DFT results

[r²SCAN] HgDy (space group Pm-3m, No. 221): interband ε2 (3 eV) = 13, interband ε2 (5 eV) = 5.9
[r²SCAN] In17Ca2 (space group R-3m, No. 166): interband ε2 (0.5 eV) = 198, interband ε2 (0.75 eV) = 121, interband ε2 (1 eV) = 76, interband ε2 (1.25 eV) = 53, interband ε2 (1.5 eV) = 37, interband ε2 (2 eV) = 20
[r²SCAN] Hf (hafnium) (space group P6_3/mmc, No. 194): interband ε2 (0.5 eV) = 68, interband ε2 (0.75 eV) = 56, interband ε2 (1 eV) = 35, interband ε2 (1.25 eV) = 29, interband ε2 (1.5 eV) = 24, interband ε2 (2 eV) = 13
[r²SCAN] Mg2YCa (space group Fm-3m, No. 225): interband ε2 (0.5 eV) = 46, interband ε2 (0.75 eV) = 32, interband ε2 (1 eV) = 21, interband ε2 (1.25 eV) = 13, interband ε2 (1.5 eV) = 15, interband ε2 (2 eV) = 9.9
[r²SCAN] Ga2NiCa (space group Cmcm, No. 63): interband ε2 (3 eV) = 12, interband ε2 (5 eV) = 6.0
[r²SCAN] RuZr5 (space group C2/m, No. 12): interband ε2 (3 eV) = 17, interband ε2 (5 eV) = 10
[r²SCAN] ZnPtLa (space group Pnma, No. 62): interband ε2 (0.5 eV) = 77, interband ε2 (0.75 eV) = 43, interband ε2 (1 eV) = 41, interband ε2 (1.25 eV) = 34, interband ε2 (1.5 eV) = 20, interband ε2 (2 eV) = 13
[r²SCAN] Zn3Mg9Y (space group C2/m, No. 12): interband ε2 (3 eV) = 8.4, interband ε2 (5 eV) = 2.0
[r²SCAN] ZnPdRhSr2 (space group Imm2, No. 44): interband ε2 (0.5 eV) = 32, interband ε2 (0.75 eV) = 27, interband ε2 (1 eV) = 19, interband ε2 (1.25 eV) = 16, interband ε2 (1.5 eV) = 16, interband ε2 (2 eV) = 12
[r²SCAN] Sn2Hf5 (space group Cmcm, No. 63): interband ε2 (0.5 eV) = 53, interband ε2 (0.75 eV) = 41, interband ε2 (1 eV) = 32, interband ε2 (1.25 eV) = 23, interband ε2 (1.5 eV) = 22, interband ε2 (2 eV) = 20
[r²SCAN+rVV10] InRaSb (space group Pnma, No. 62): interband ε2 (0.5 eV) = 17, interband ε2 (0.75 eV) = 10, interband ε2 (1 eV) = 5.6, interband ε2 (1.25 eV) = 7.4, interband ε2 (1.5 eV) = 9.7, interband ε2 (2 eV) = 16
[r²SCAN] Bi2Pd8Sc (space group Immm, No. 71): interband ε2 (3 eV) = 14, interband ε2 (5 eV) = 7.1
[r²SCAN] Y2IrSi3 (space group Fmmm): interband ε2 (3 eV) = 16, interband ε2 (5 eV) = 8.6
[r²SCAN+rVV10] Bi2ZnAgBa (space group I-4m2, No. 119): interband ε2 (0.5 eV) = 27, interband ε2 (0.75 eV) = 19, interband ε2 (1 eV) = 11, interband ε2 (1.25 eV) = 12, interband ε2 (1.5 eV) = 13, interband ε2 (2 eV) = 12
[r²SCAN] In2Sr (space group P6_3/mmc, No. 194): interband ε2 (0.5 eV) = 5.1, interband ε2 (0.75 eV) = 7.2, interband ε2 (1 eV) = 17, interband ε2 (1.25 eV) = 22, interband ε2 (1.5 eV) = 28, interband ε2 (2 eV) = 43
[r²SCAN] Co2MnAl (space group Fm-3m): interband ε2 (3 eV) = 34, interband ε2 (5 eV) = 6.0